Calculated properties

compound	case	functional	remark	shift in Hf 4f core-electron binding energy (CEBE) on going from HfF4 gas (vacuum-level zero) to the solid (Fermi-level zero) [eV]
monoclinic HfO2(010) between TiN(001) electrodes	Hf atom (bonded to 3 O at 1.92 to 2.04 Å and 1 N at 1.95 Å; bonded to the added N; 3.0 Å into the monoclinic HfO2(010) from the electrode's outer plane) at N on O's site (2.1 Å into the monoclinic HfO2(010) from the electrode's outer plane) in a stack	r²SCAN ΔSCF	atoms' shifts narrowly missed their lab check; one small model of the interface; the stack has a lower, rebuilt form; includes a wider rearrangement of the stack; atoms move off their sites; a final state screened by an electron from the metal, up to 1 eV under the poorly screened one; the oxide's binding energies are probably too high	-8.91